Rb$_4$KAg$_3$F$_{12}$ in I4/mmm by r2SCAN meta-GGA -> spacing between the uppermost valence band and the next one of like spin 0.00 eV
Ca$_2$IrAuC in P4/mmm by r2SCAN meta-GGA -> Ir 5d PDOS per atom integrated over occupied states 7.9, centre of gravity of the occupied Ir 5d states with respect to the Fermi energy -2.64 eV, Au 5d PDOS per atom integrated over occupied states 9.9, centre of gravity of the occupied Au 5d states with respect to the Fermi energy -4.21 eV, C 2p PDOS per atom integrated over occupied states 3.6, centre of gravity of the occupied C 2p states with respect to the Fermi energy -3.46 eV
Pd4Pt3P2 in P-1 by r2SCAN meta-GGA -> second-order elastic constant C$_{44}$ 24.1 GPa, second-order elastic constant C$_{55}$ 43.7 GPa, second-order elastic constant C$_{66}$ 70.8 GPa, second-order elastic constant C$_{14}$ 5.0 GPa, second-order elastic constant C$_{15}$ -13.6 GPa, second-order elastic constant C$_{16}$ -3.6 GPa
K2CeReO6 in P4mm by r2SCAN+U -> cell volume per atom 15.1 A^3/atom
YScRuIn in P4mm by r2SCAN meta-GGA -> Y-4d N(E$_F$) per eV per Y atom 0.42, Sc-3d N(E$_F$) per eV per Sc atom 0.30, Ru-4d N(E$_F$) per eV per Ru atom 0.28, In-5s N(E$_F$) per eV per In atom 0.023, In-5p N(E$_F$) per eV per In atom 0.37
Y$_3$GeOS in P2$_1$/m by r2SCAN meta-GGA -> absorption cross section per particle volume (C$_{abs}$/V) for a small sphere immersed in water, 400 to 700 nm 19 μm²/μm³, absorption cross section per particle volume (C$_{abs}$/V) for a small sphere immersed in water, 700 to 1350 nm 8.7 μm²/μm³
Ba$_3$Au$_4$Sb$_4$ in Immm by r2SCAN+rVV10 -> absorption cross section per particle volume (C$_{abs}$/V) for a small sphere immersed in water, 400 to 700 nm 17 μm²/μm³, absorption cross section per particle volume (C$_{abs}$/V) for a small sphere immersed in water, 700 to 1350 nm 9.3 μm²/μm³
ZrNbSi in Pnma by r2SCAN meta-GGA -> Zr 4d PDOS per atom integrated over occupied states 3.0, centre of gravity of the occupied Zr 4d states with respect to the Fermi energy -1.72 eV, Nb 4d PDOS per atom integrated over occupied states 4.3, centre of gravity of the occupied Nb 4d states with respect to the Fermi energy -1.76 eV, Si 3p PDOS per atom integrated over occupied states 3.0, centre of gravity of the occupied Si 3p states with respect to the Fermi energy -2.74 eV